First-principles data

HfO2 (Pca21), C on O's site next to interstitial H, charge 0, spin 1/2, on the O site with 3 Hf at a mean 2.10 Å, about C1 symmetry, nucleus: O with 3 Hf at 2.03 to 2.18 Å, 2.78 Å from the atom with the most spin
functional: r²SCAN on HSE06 geometries
remark: this charge is never the stable one; the electron may be partly the host's own; in a test radical the isotropic part was over 25% off the all-electron value
isotropic hyperfine interaction with the oxygen-17 nucleus: -13.5 MHz
uniaxial hyperfine constant b of the oxygen-17 nucleus (A∥ = a + 2b): -6.49 MHz

monoclinic zirconium(IV) oxide (P2_1/c), Cr on the Zr site, charge -1, spin 3/2, about C1 symmetry, nucleus: O with 1 Cr at 1.93 Å and 2 Zr at 2.02 to 2.14 Å, 1.93 Å from the atom with the most spin
functional: hybrid DFT (HSE06)
isotropic hyperfine interaction with the oxygen-17 nucleus: 3.33 MHz
uniaxial hyperfine constant b of the oxygen-17 nucleus (A∥ = a + 2b): 1.74 MHz
¹⁷O quadrupole coupling constant: -2.01 MHz
EFG asymmetry (Vxx − Vyy)/Vzz: 0.43
Voronoi spin population of the atom: 0.024 electrons
local s-channel spin population (PAW-sphere projection): -0.001 electrons

θ-Al2O3 (C2/m), N on O's site next to a vacancy of Al, charge -3, spin 1/2, on the Al site with 4 O at a mean 1.77 Å and the O site with 3 Al at a mean 1.83 Å, about Cs symmetry, nucleus: O with 4 Al at 1.78 to 2.06 Å, 2.56 Å from the atom with the most spin
functional: r²SCAN on HSE06 geometries
remark: in a test radical the isotropic part was over 25% off the all-electron value
isotropic hyperfine interaction with the oxygen-17 nucleus: -13.6 MHz
uniaxial hyperfine constant b of the oxygen-17 nucleus (A∥ = a + 2b): -3.63 MHz

HfZrO4 (Pc), Y on Zr's site next to a vacancy of O, polar orthorhombic phase, Hf and Zr in alternate (001) planes, charge 0, spin 1/2, on the O site with 1 Hf and 2 Zr at a mean 2.11 Å, about C1 symmetry, nucleus: O with 2 Zr at 2.10 to 2.36 Å and 2 Hf at 2.17 to 2.20 Å, 2.2 Å from the atom with the most spin
functional: DD-PBE0 on HSE06 geometries
isotropic hyperfine interaction with the oxygen-17 nucleus: -12.7 MHz
uniaxial hyperfine constant b of the oxygen-17 nucleus (A∥ = a + 2b): -4.72 MHz
Voronoi spin population of the atom: 0.073 electrons

monoclinic gallium sesquioxide, Ca on the Ga site adjacent to interstitial Ga, charge +1, spin 1/2, on the Ga site with 6 O at a mean 2.00 Å, about C1 symmetry, nucleus: O with 3 Ga at 1.84 to 1.94 Å, 2.91 Å from the atom with the most spin
functional: DD-PBE0 on HSE06 geometries
remark: this charge is never the stable one
isotropic hyperfine interaction with the oxygen-17 nucleus: -90.0 MHz
uniaxial hyperfine constant b of the oxygen-17 nucleus (A∥ = a + 2b): -13.7 MHz
¹⁷O quadrupole coupling constant: 6.02 MHz
Voronoi spin population of the atom: 0.089 electrons